DFT results

an O vacancy with added F near the interface of amorphous SiO2 on amorphous InGaZnO4 (model 2) (2.1 Å into the amorphous InGaZnO4 from interface 2) was studied in HSE06 (remark: one site in one model; a lower structure may be missing; not checked against measurements), where its F binding energy relative to interstitial F 7.0 Å into a-InGaZnO$_4$, positive if bound, E$_F$ at the VBM of a-InGaZnO$_4$ equals -1.98 eV, its F binding energy relative to interstitial F 7.0 Å into a-InGaZnO$_4$, positive if bound, E$_F$ at midgap of a-InGaZnO$_4$ equals 1.10 eV and its E$_{bind}$ (> 0 if bound) relative to interstitial F 7.0 Å into amorphous InGaZnO$_4$, E$_F$ at CBM (a-InGaZnO$_4$) equals 1.10 eV.